Calculated properties

1. non-crystalline Ge7As21S72 (at.%): a learned potential specific mass 2.603 g/cm3, atom density 35.70 atoms/nm³, average CN 2.35
2. non-crystalline Ge50Si11S39 (at.%): r2SCAN+rVV10 (remark: a learned potential made the glass) gravimetric density 3.574 g/cm3, E-modulus 41.7 GPa, mean coordination number (MCN) 3.20, mean bond length 2.353 angstrom, formation energy per atom -0.168 eV per atom
3. non-crystalline (Al2O3)0.482(La2O3)0.173(Y2O3)0.164(HfO2)0.182: r2SCAN+rVV10 (remark: a learned potential made the glass) gravimetric density 5.019 g/cm3, E-modulus 115 GPa, average cation CN 5.49, mean bond length 2.121 angstrom, formation energy per atom -3.51 eV per atom
4. non-crystalline Hf0.58Al0.42O0.72N0.72: r2SCAN+rVV10 (remark: a learned potential made the glass) gravimetric density 7.692 g/cm3, E-modulus 172 GPa, average cation CN 5.16, mean bond length 2.037 angstrom, formation energy per atom -2.50 eV per atom
5. non-crystalline ZnO–Ga2O3–In2O3 (71 mol% ZnO, 20.6 mol% Ga2O3, 8.4 mol% In2O3): r2SCAN+rVV10 (remark: a learned potential made the glass) gravimetric density 5.617 g/cm3, E-modulus 96.0 GPa, average cation CN 4.45, mean bond length 1.977 angstrom, formation energy per atom -1.74 eV per atom
6. a-Co54Fe32B14 (at.%): r2SCAN meta-GGA (remark: a learned potential made the glass) gravimetric density 8.086 g/cm3, mean coordination number (MCN) 12.4, mean bond length 2.473 angstrom, formation energy per atom 0.0268 eV per atom
7. amorphous Zr45Ti27Ta21Lu7 oxide: r2SCAN+rVV10 (remark: a learned potential made the glass) gravimetric density 6.055 g/cm3, E-modulus 132 GPa, average cation CN 6.21, mean bond length 2.069 angstrom, formation energy per atom -3.44 eV per atom
8. non-crystalline (Ta2O5)0.471(MgO)0.529: r2SCAN+rVV10 (remark: a learned potential made the glass) gravimetric density 6.829 g/cm3, E-modulus 103 GPa, average cation CN 5.49, mean bond length 1.992 angstrom, formation energy per atom -3.04 eV per atom
9. amorphous Si52Zn22Ca16P10 oxide: r2SCAN+rVV10 (remark: a learned potential made the glass) gravimetric density 3.002 g/cm3, E-modulus 66.2 GPa, average cation CN 4.36, mean bond length 1.858 angstrom, formation energy per atom -2.76 eV per atom
10. amorphous Hf40Si34Al26 oxide: r2SCAN+rVV10 (remark: a learned potential made the glass) gravimetric density 5.425 g/cm3, E-modulus 110 GPa, average cation CN 4.94, mean bond length 1.897 angstrom, formation energy per atom -3.31 eV per atom
11. non-crystalline SiO1.06N0.62: r2SCAN+rVV10 (remark: a learned potential made the glass) gravimetric density 2.624 g/cm3, E-modulus 131 GPa, average cation CN 3.99, mean bond length 1.677 angstrom, formation energy per atom -2.12 eV per atom
12. non-crystalline Ge9As5Sb5Se81 (at.%): r2SCAN+rVV10 (remark: a learned potential made the glass) gravimetric density 4.364 g/cm3, E-modulus 14.0 GPa, mean coordination number (MCN) 2.29, mean bond length 2.413 angstrom, formation energy per atom -0.0406 eV per atom
13. amorphous Si51Sr30Zr19 oxynitride with 19% N: r2SCAN+rVV10 (remark: a learned potential made the glass) gravimetric density 3.757 g/cm3, E-modulus 87.8 GPa, average cation CN 5.22, mean bond length 2.143 angstrom, formation energy per atom -2.85 eV per atom
14. amorphous Si66Al22B12 oxynitride with 52% N: r2SCAN+rVV10 (remark: a learned potential made the glass) gravimetric density 2.776 g/cm3, E-modulus 169 GPa, average cation CN 3.96, mean bond length 1.709 angstrom, formation energy per atom -1.91 eV per atom
15. amorphous Hf19Ta11Ba2.3O67.7: r2SCAN+rVV10 (remark: a learned potential made the glass) gravimetric density 8.548 g/cm3, E-modulus 122 GPa, average cation CN 6.34, mean bond length 2.134 angstrom, formation energy per atom -3.46 eV per atom
16. non-crystalline (Al2O3)0.333(TiO2)0.373(ZrO2)0.293: r2SCAN+rVV10 (remark: a learned potential made the glass) gravimetric density 4.092 g/cm3, E-modulus 148 GPa, average cation CN 5.42, mean bond length 1.947 angstrom, formation energy per atom -3.34 eV per atom